Mg3AuZn8 in R3m, rhombohedral, Ga_Zn (site 2 of 4), 12.5% Ga doping by HISS -> electronic density of states near the Fermi level (within about 0.4 eV) 0.193 states/eV per atom